Computed values

r2SCAN run on solute Sc at a Σ = 3 (110) twist boundary in BCC Mo, one segregated atom for every 0.84 nm² of boundary (remark: only its sign was checked against measurements) finished: Rice-Wang change in work of separation per solute atom, solute at its most stable site on either fracture surface (negative if embrittling) = -1.21 eV, work of separation with solute minus that without, per area (solute at the most stable site of either fracture surface) = -0.23 J/m²
r2SCAN run on Ni at the Σ9 (111)/(-1-15)[1-10] ATGB of fcc Cu, one segregated atom for every 1.00 nm² of boundary (remark: only its sign was checked against measurements) finished: Rice-Wang change in work of separation per solute atom, solute at its most stable site on either fracture surface (negative if embrittling) = 0.00 eV, work of separation with solute minus that without, per area (solute at the most stable site of either fracture surface) = 0.00 J/m²
r2SCAN run on Ru substituting for Ti at the coincidence interface of C54 TiSi2(001) with Ru(0001), one solute atom every 0.79 nm², ruthenium strained 2% and 1.4% to fit a 1:3 ratio of surface cells at 29.9° rotation, in the setting with a shortest and c longest (remark: this method missed its lab check; an idealized interface, with no sites tried inside the Ru; the conductor would break within itself first) finished: free-surface minus interface segregation energy per solute atom (Rice-Wang, negative = embrittling), with the solute on the Ru fracture surface = 2.81 eV, solute-induced change in work of separation, with the solute on the Ru side after fracture = 0.57 J/m²
r2SCAN run on manganese at the coincidence-lattice interface between the (111) face of Ir and the (001) face of TiN, one impurity atom per 1.02 nm², near-coincidence match of 16:11 surface cells, in-plane rotation 4.3°, misfit accommodated by straining TiN 3.6% and 0.3% (remark: this method missed its lab check; an idealized interface, with no sites tried inside the TiN) finished: solute-induced change in the work of separation per solute atom in the Rice-Wang model, solute on the TiN side after fracture (negative = embrittling) = 2.97 eV, change in work of separation per unit area, solute on the TiN fracture surface = 0.46 J/m²
RPBE run on Pd segregating to the (21-31) twin boundary of hexagonal close-packed Ru, one segregated atom for every 0.93 nm² of boundary (remark: only its sign in r2SCAN was checked against measurements) finished: Rice-Wang change in work of separation per solute atom, solute at its most stable site on either fracture surface (negative if embrittling) = -0.95 eV
RPBE run on manganese substituted on an Mo site at the coincidence interface of tetragonal MoSi2(110) with Si-terminated 3C-polytype SiC(111), one impurity atom per 0.71 nm², near-coincidence match of 4:9 surface cells, in-plane rotation 0.1°, misfit accommodated by straining SiC -2% and -2.3% (remark: the same calculation in r2SCAN missed its lab check; an idealized interface, with no sites tried inside the SiC; includes a transfer of charge that parted faces wouldn't have) finished: solute-induced change in the work of separation per solute atom in the Rice-Wang model, solute on the SiC side after fracture (negative = embrittling) = 1.60 eV
PBEsol run on O at the Σ13 (510)[001] symmetric tilt grain boundary in bcc W, one solute atom per 0.77 nm² (remark: only its sign in r2SCAN was checked against measurements; the fracture surfaces are metastable) finished: Rice-Wang change in work of separation per solute atom, solute at its most stable site on either fracture surface (negative if embrittling) = -2.01 eV
RPBE run on In at the coincidence interface of Cu(111) with N-terminated wurtzite AlN(000-1), one solute atom per 0.72 nm², matched at 13:9 surface cells, rotated by 13.9°, AlN strained by -2.2% and -2.2% (remark: the same calculation in r2SCAN missed its lab check; an idealized interface, with no sites tried inside the AlN; the cell's two interfaces act on each other across the thin layer; the fracture surfaces are metastable; the conductor would break within itself first) finished: free-surface minus interface segregation energy per solute atom (Rice-Wang, negative = embrittling), with the solute on the Cu fracture surface = -0.28 eV
r2SCAN run on Si-terminated CoSi2(111)/N-terminated TaN(0001) (WC type) coincidence interface with W on the Co site, one impurity atom per 0.86 nm², near-coincidence match of 7:12 surface cells, in-plane rotation 10.9°, misfit accommodated by straining TaN -2.2% and -2.2% (remark: this method missed its lab check; an idealized interface, with no sites tried inside the TaN; a lower structure may exist; the clean interface may be only metastable; the conductor would break within itself first; the fracture surfaces are metastable) finished: solute-induced change in the work of separation per solute atom in the Rice-Wang model, solute on the CoSi2 side after fracture (negative = embrittling) = 1.70 eV, change in work of separation per unit area, solute on the CoSi2 fracture surface = 0.32 J/m²
PBEsol run on C at the Σ3 (111)[1-10] symmetric tilt grain boundary in bcc Ta, one solute atom per 0.76 nm² (remark: only its sign in r2SCAN was checked against measurements) finished: Rice-Wang change in work of separation per solute atom, solute at its most stable site on either fracture surface (negative if embrittling) = 0.75 eV
PBEsol run on Re at the Mo(110)/β-Si3N4(0001) coincidence interface, one impurity atom per 1.05 nm², near-coincidence match of 15:2 surface cells, in-plane rotation 19.5°, misfit accommodated by straining Si3N4 3.6% and 1.5% (remark: the same calculation in r2SCAN missed its lab check; an idealized interface, with no sites tried inside the Si3N4; the fracture surfaces are metastable; the parted face has a broken bond, near which the guest sits; includes a transfer of charge that parted faces wouldn't have) finished: solute-induced change in the work of separation per solute atom in the Rice-Wang model, solute on the Si3N4 side after fracture (negative = embrittling) = 0.89 eV
PBEsol run on Zn at the Ir(111)‖3C-SiC(111) coincidence interface, SiC being Si-terminated, one impurity atom per 0.77 nm², near-coincidence match of 4:3 surface cells, in-plane rotation 30°, misfit accommodated by straining SiC 1.9% and 1.9% (remark: the same calculation in r2SCAN missed its lab check; an idealized interface, with no sites tried inside the SiC; the conductor would break within itself first) finished: free-surface minus interface segregation energy per solute atom (Rice-Wang, negative = embrittling), with the solute on the Ir fracture surface = -0.20 eV
PBEsol run on sulfur substituting for silicon at the Σ3 (112)[1-10] symmetric tilt grain boundary in fluorite CoSi2, one segregated atom for every 1.04 nm² of boundary (remark: not checked against measurements; the fracture surfaces are metastable) finished: Rice-Wang change in work of separation per solute atom, solute at its most stable site on either fracture surface (negative if embrittling) = -1.89 eV
RPBE run on Ru at the Rh(111)‖3C-SiC(111) coincidence interface, SiC being Si-terminated, one impurity atom per 0.75 nm², near-coincidence match of 4:3 surface cells, in-plane rotation 30°, misfit accommodated by straining SiC 0.7% and 0.7% (remark: the same calculation in r2SCAN missed its lab check; an idealized interface, with no sites tried inside the SiC; the conductor would break within itself first) finished: free-surface minus interface segregation energy per solute atom (Rice-Wang, negative = embrittling), with the solute on the Rh fracture surface = -0.10 eV
PBEsol run on Zr segregated to the coincidence interface between Ru(0001) and Ta-terminated TaN(0001) in the WC structure, one impurity atom per 1.01 nm², near-coincidence match of 16:13 surface cells, in-plane rotation 13.9°, misfit accommodated by straining TaN 2.2% and 2.2% (remark: the same calculation in r2SCAN missed its lab check; an idealized interface, with no sites tried inside the TaN; the conductor would break within itself first) finished: free-surface minus interface segregation energy per solute atom (Rice-Wang, negative = embrittling), with the solute on the Ru fracture surface = -1.30 eV
PBEsol run on Co substituting for Al at the coincidence interface of RuAl(110) with N-terminated TiN(111), one impurity atom per 1.64 nm², near-coincidence match of 13:21 surface cells, in-plane rotation 11.3°, misfit accommodated by straining TiN 1.7% and -1.2% (remark: the same calculation in r2SCAN missed its lab check; an idealized interface, with no sites tried inside the TiN) finished: solute-induced change in the work of separation per solute atom in the Rice-Wang model, solute on the RuAl side after fracture (negative = embrittling) = 0.15 eV
PBEsol run on Ni_Si at the (114)[1-10] symmetric tilt grain boundary in C11b WSi2, one segregated atom for every 0.82 nm² of boundary (remark: not checked against measurements; the fracture surfaces are metastable) finished: Rice-Wang change in cleavage work per impurity atom (negative when embrittling), impurity left in place on cleavage = 1.50 eV
PBEsol run on Mn substituting for Ru at the Σ7 (321)[-111] symmetric tilt grain boundary in CsCl-type RuAl, one solute atom per 1.00 nm² (remark: not checked against measurements) finished: Rice-Wang change in work of separation per solute atom, solute at its most stable site on either fracture surface (negative if embrittling) = -0.39 eV
PBEsol run on Cr at the coincidence-site interface formed by Ru(0001) and 3C-SiC(111) with Si termination, one impurity atom per 0.76 nm², near-coincidence match of 4:3 surface cells, in-plane rotation 30°, misfit accommodated by straining SiC 1.4% and 1.4% (remark: the same calculation in r2SCAN missed its lab check; an idealized interface, with no sites tried inside the SiC) finished: free-surface minus interface segregation energy per solute atom (Rice-Wang, negative = embrittling), with the solute on the Ru fracture surface = -0.36 eV
r2SCAN+rVV10 run on N at the coincidence interface of Mo(110) with two sheets of graphene, one solute atom per 1.12 nm², matched at 16:22 surface cells, rotated by 6.2°, graphene strained by -0.1% and -2.6% (remark: the same calculation in r2SCAN missed its lab check; an idealized interface, with no sites tried inside the graphene; may not be fully relaxed) finished: free-surface minus interface segregation energy per solute atom (Rice-Wang, negative = embrittling), with the solute on the Mo fracture surface = -0.87 eV, solute-induced change in work of separation, with the solute on the Mo side after fracture = -0.12 J/m²
PBEsol run on Mn-for-Cu substitution at the Al-terminated θ-CuAl2(001)‖TiN(001) coincidence interface, one impurity atom per 0.72 nm², near-coincidence match of 1:4 surface cells, in-plane rotation 0°, misfit accommodated by straining TiN 0.3% and 0.3% (remark: the same calculation in r2SCAN missed its lab check; an idealized interface, with no sites tried inside the TiN) finished: solute-induced change in the work of separation per solute atom in the Rice-Wang model, solute on the TiN side after fracture (negative = embrittling) = 4.13 eV
PBEsol run on As substituting for Si at the coincidence interface of Pnma NiSi(010) with Ta-terminated WC-type TaN(0001), one impurity atom per 1.42 nm², near-coincidence match of 5:19 surface cells, in-plane rotation 7.4°, misfit accommodated by straining TaN 3.5% and -3% (remark: the same calculation in r2SCAN missed its lab check; an idealized interface, with no sites tried inside the TaN; the conductor would break within itself first) finished: solute-induced change in the work of separation per solute atom in the Rice-Wang model, solute on the NiSi side after fracture (negative = embrittling) = -0.97 eV
RPBE+D4 run on Al substituting for Si at the coincidence interface of Si-terminated CoSi2(111) with two sheets of graphene, one solute atom in 1.10 nm², cells matched 3:7 at the surfaces, in-plane twist 10.9°, graphene strains 0.1% and 0.1% (remark: the same calculation in r2SCAN missed its lab check; an idealized interface, with no sites tried inside the graphene) finished: solute-induced change in the work of separation per solute atom in the Rice-Wang model, solute on the CoSi2 side after fracture (negative = embrittling) = 0.01 eV
RPBE run on Cu-for-Ir substitution at the CSL interface of IrAl(110) and WC-type TaN(0001) (Ta-terminated), one impurity atom per 1.14 nm², near-coincidence match of 9:16 surface cells, in-plane rotation 5.9°, misfit accommodated by straining TaN -0.4% and -4.2% (remark: the same calculation in r2SCAN missed its lab check; an idealized interface, with no sites tried inside the TaN; the conductor would break within itself first) finished: solute-induced change in the work of separation per solute atom in the Rice-Wang model, solute on the TaN side after fracture (negative = embrittling) = 0.04 eV
r2SCAN run on interstitial F at the metastable form of the Σ5 (310)[001] symmetric tilt grain boundary in θ-CuAl2, one segregated atom for every 0.91 nm² of boundary (remark: not checked against measurements) finished: Rice-Wang change in work of separation per solute atom, solute at its most stable site on either fracture surface (negative if embrittling) = -0.84 eV, work of separation with solute minus that without, per area (solute at the most stable site of either fracture surface) = -0.15 J/m²
PBEsol run on nickel at the coincidence-lattice interface of rhodium (111) with the tantalum-terminated (0001) face of WC-type TaN, one impurity atom per 1.00 nm², near-coincidence match of 16:13 surface cells, in-plane rotation 13.9°, misfit accommodated by straining TaN 1.5% and 1.5% (remark: the same calculation in r2SCAN missed its lab check; an idealized interface, with no sites tried inside the TaN; the conductor would break within itself first) finished: free-surface minus interface segregation energy per solute atom (Rice-Wang, negative = embrittling), with the solute on the Rh fracture surface = 0.21 eV
RPBE run on Al substituting for Si at the coincidence interface of C54 TiSi2(001) with Ta-terminated WC-type TaN(0001), one solute atom per 1.38 nm², matched at 7:19 surface cells, rotated by 4.2°, TaN strained by -1.2% and -1.8%, with a the shortest axis and c the longest (remark: the same calculation in r2SCAN missed its lab check; an idealized interface, with no sites tried inside the TaN; the conductor would break within itself first) finished: solute-induced change in the work of separation per solute atom in the Rice-Wang model, solute on the TiSi2 side after fracture (negative = embrittling) = -0.44 eV
RPBE run on O substituting for N at the Σ13 (510)[001] symmetric tilt grain boundary in rock-salt TiN, one segregated atom for every 0.91 nm² of boundary (remark: not checked against measurements) finished: Rice-Wang change in work of separation per solute atom, solute at its most stable site on either fracture surface (negative if embrittling) = -0.32 eV
r2SCAN run on molybdenum at the coincidence-lattice interface between the (111) face of Rh and the (001) face of TiN, one impurity atom per 1.00 nm², near-coincidence match of 16:11 surface cells, in-plane rotation 4.3°, misfit accommodated by straining TiN 2.4% and -0.8% (remark: this method missed its lab check; an idealized interface, with no sites tried inside the TiN; the host has moments that may be an artifact) finished: solute-induced change in the work of separation per solute atom in the Rice-Wang model, solute on the TiN side after fracture (negative = embrittling) = 5.22 eV, change in work of separation per unit area, solute on the TiN fracture surface = 0.84 J/m²
RPBE run on Sb substituting for Si at the coincidence interface of tetragonal WSi2(110) with N-terminated TiN(111), one solute atom per 0.71 nm², matched at 4:9 surface cells, rotated by 0.2°, TiN strained by 1.2% and 0.4% (remark: the same calculation in r2SCAN missed its lab check; an idealized interface, with no sites tried inside the TiN; the fracture surfaces are metastable) finished: solute-induced change in the work of separation per solute atom in the Rice-Wang model, solute on the WSi2 side after fracture (negative = embrittling) = -1.83 eV
PBEsol run on interstitial H at the coincidence interface of C54 TiSi2(001) with Si-terminated 3C-SiC(111), solute density one per 0.59 nm², 3:7 coincidence cell, 10.7° rotation, SiC strained by 1.6% and 1%, cell setting with a shortest and c longest (remark: the same calculation in r2SCAN missed its lab check; an idealized interface, with no sites tried inside the SiC) finished: solute-induced change in the work of separation per solute atom in the Rice-Wang model, solute on the TiSi2 side after fracture (negative = embrittling) = -0.68 eV
PBEsol run on F at the Σ5 symmetric tilt grain boundary on the (210) plane with [001] tilt axis in fcc Au, one segregated atom for every 0.76 nm² of boundary (remark: only its sign in r2SCAN was checked against measurements) finished: Rice-Wang change in work of separation per solute atom, solute at its most stable site on either fracture surface (negative if embrittling) = -1.01 eV